Calculated properties

| Formula | Space group | Theory | ΔH_mix relative to AlAsO₄ (P3121) and AlPO₄ (P3121) [meV per atom] |
|---|---|---|---|
| Al3As2PO12 | C2 | DFT (PBEsol) | 0.971 |